{"compound": "Cu3AgCl4", "space_group": "I-42m, no. 121", "system": "biaxially strained by +1.6% in the (001) plane, cell otherwise fixed", "method": "HSE06", "remark": "without LO-TO splitting", "ω_max(Γ) [1/cm]": 213}
{"compound": "MnSc2S2Se2", "space_group": "P1, no. 1", "method": "M08-HX", "computed electronic band gap [eV]": 4.99}
{"compound": "Sn2Hg2ZnS5", "space_group": "R3m", "method": "PBEsol", "volume [A^3/atom]": 26.6}
{"compound": "BaSrSn2S4", "space_group": "P2/m", "system": "on the lattice of BaSrSn2Se4", "method": "GW (G₀W₀@HSE06)", "computed smallest valence-to-conduction band gap at the same k-point [eV]": 2.217}
{"compound": "BiInTe3", "space_group": "P21/m, no. 11", "method": "r2SCAN+SOC", "remark": "doubtful: it includes the strain energy of another functional's geometry", "formation energy from the elements [eV per atom]": -0.26}
{"compound": "AlBiSe", "space_group": "P21/m, no. 11", "method": "r2SCAN+D3(BJ)", "volume [A^3/atom]": 29.9}
{"compound": "Co2AlGe2", "space_group": "P-3m1, no. 164", "system": "(0001) biaxial strain, ε = -1%", "method": "LDA", "computed electronic band gap [eV]": 0.00}
{"compound": "LiAgHgSiSe3Te", "space_group": "P1, no. 1", "method": "PBEsol", "average electron effective mass [m_0]": 0.12}
{"compound": "ordered GaP0.4As0.4Sb0.2", "space_group": "R3m, no. 160", "method": "GFN1-xTB (tight binding)", "lowest optical phonon frequency at Γ (imaginary shown as negative) [1/cm]": 27.09}
{"compound": "GeSi2", "space_group": "Imma", "system": "-1% uniaxial strain along [010]", "method": "PBEsol", "remark": "without LO-TO splitting", "ω_max(Γ) [1/cm]": 499}
{"compound": "Mg3Hg3Se5Te", "space_group": "P3m1, no. 156", "method": "HSE06", "computed smallest valence-to-conduction band gap at the same k-point [eV]": 0.330, "hole effective mass (harmonic mean over directions) [m_0]": 0.206}
{"compound": "ordered CsMg0.5Zn0.5AgSe2", "space_group": "C222, no. 21", "method": "vdW-DF-cx", "average electron effective mass [m_0]": 0.27}